Simulation summary

[PBEsol] Zr2Hf4SiGeO16 in P-4m2: directionally averaged hole effective mass (harmonic mean) = 2.909 m₀
[PBEsol] InScN2 in P3m1 (remark: doubtful): directionally averaged hole effective mass (harmonic mean) = 0.573 m₀
[PBE+D3(BJ)] MoW3S8 in Imm2, +2% (010) biaxial strain, out-of-plane dimension fixed: directionally averaged hole effective mass (harmonic mean) = 0.615 m₀, strain energy per atom = 12.12 meV per atom, direction-averaged in-plane stress σip (positive for tension) = 5.558 GPa
[PBEsol] GeSi3O8 in Fmm2 (remark: doubtful): directionally averaged hole effective mass (harmonic mean) = 1.621 m₀
[PBE] ScNbO4 in P-4m2, at 4 GPa: directionally averaged hole effective mass (harmonic mean) = 1.309 m₀
[PBEsol] SnZnCs6S6 in Cm, -2.4% (100) biaxial strain (remark: doubtful): directionally averaged hole effective mass (harmonic mean) = 4.913 m₀
[r2SCAN] Ga2Al3Sb5 in R3m: directionally averaged hole effective mass (harmonic mean) = 0.134 m₀
[r2SCAN] monoclinic magnesium tungsten oxide (remark: doubtful): directionally averaged hole effective mass (harmonic mean) = 3.693 m₀
[PBE] InAl3YN5 in Imm2: directionally averaged hole effective mass (harmonic mean) = 0.430 m₀
[PW91] SnBrI, two-dimensional crystal: directionally averaged hole effective mass (harmonic mean) = 1.081 m₀
[r2SCAN] ZrSi2O6 in C222, on the lattice of GeSi2O6: directionally averaged hole effective mass (harmonic mean) = 2.280 m₀
[rev-vdW-DF2] Mo3WSe2Te6 in P3m1, under uniaxial strain of -3% in the [1-100] direction (remark: doubtful): directionally averaged hole effective mass (harmonic mean) = 0.709 m₀
[PBEsol] SnTiBiNaO6 in R3: directionally averaged hole effective mass (harmonic mean) = 1.475 m₀
[PBEsol] Ga3AsP2O12 in C2 (remark: doubtful): directionally averaged hole effective mass (harmonic mean) = 3.568 m₀
[r2SCAN] In4Ag2LiNaS8 in C2, +4.5% (001) biaxial strain, out-of-plane dimension fixed: directionally averaged hole effective mass (harmonic mean) = 0.732 m₀, strain energy per atom = 29.76 meV per atom, direction-averaged in-plane stress σip (positive for tension) = 3.897 GPa
[WC] scheelite-type silver perrhenate, +2.4% (100) biaxial strain (remark: doubtful): directionally averaged hole effective mass (harmonic mean) = 2.132 m₀
[PBE] alpha-CdSO4 in Pmn21 (remark: doubtful): directionally averaged hole effective mass (harmonic mean) = 5.958 m₀
[r2SCAN] wurtzite AlN in P63mc, -0.5% uniaxial strain along [0001]: directionally averaged hole effective mass (harmonic mean) = 0.681 m₀
[r2SCAN] alpha-gallium(III) oxide in R-3c, under uniaxial strain of -2% in the [0001] direction: directionally averaged hole effective mass (harmonic mean) = 1.484 m₀, strain energy per atom = 3.857 meV per atom, uniaxial stress σ (positive in tension) = -6.083 GPa
[LDA] Bi4Pb7Se13 in C2/m, under uniaxial strain of +0.5% in the [100] direction: directionally averaged hole effective mass (harmonic mean) = 1.376 m₀, strain energy per atom = 0.096 meV per atom, uniaxial stress σ (positive in tension) = 0.226 GPa
[r2SCAN] MoW2O9 in Cmmm, -2.25% (001) biaxial strain (remark: doubtful): directionally averaged hole effective mass (harmonic mean) = 1.804 m₀, strain energy per atom = 24.44 meV per atom
[WC] Ba2In2O5 in Ima2, +1% uniaxial strain along [100] (remark: doubtful): directionally averaged hole effective mass (harmonic mean) = 0.734 m₀
[PBEsol] AlBiO3 in R-3, 4.5 GPa: directionally averaged hole effective mass (harmonic mean) = 0.982 m₀
[RPBE] ScAuO2 in P63/mmc, +3% (0001) biaxial strain: directionally averaged hole effective mass (harmonic mean) = 0.705 m₀
[r2SCAN+rVV10] Mg4HfSnO8 in C2/m (remark: doubtful): directionally averaged hole effective mass (harmonic mean) = 2.116 m₀
[rev-vdW-DF2] B1 lead(II) sulfide: directionally averaged hole effective mass (harmonic mean) = 0.132 m₀; vs lab value: hole mass = 0.1 m_e (halite, density-of-states)
[PBE] MgZn5Te6 in Cm: directionally averaged hole effective mass (harmonic mean) = 0.245 m₀
[PBE] Cd4TeS3 in P-43m, +2.4% axial strain along [111] at fixed cross-section: directionally averaged hole effective mass (harmonic mean) = 0.232 m₀
[GLLB-SC] Ge8SSe3Te4 in Pm, +2.4% uniaxial strain along [010]: directionally averaged hole effective mass (harmonic mean) = 0.265 m₀
[r2SCAN] tetragonal zirconium dioxide, +1.5% shear, axes [001] and [100] (remark: doubtful): directionally averaged hole effective mass (harmonic mean) = 1.516 m₀
[PBEsol] Ti3SrBa2O9 in P4mm: directionally averaged hole effective mass (harmonic mean) = 1.225 m₀
[PBEsol] In2Cu3ScO6 in C2/m (remark: doubtful): directionally averaged hole effective mass (harmonic mean) = 3.625 m₀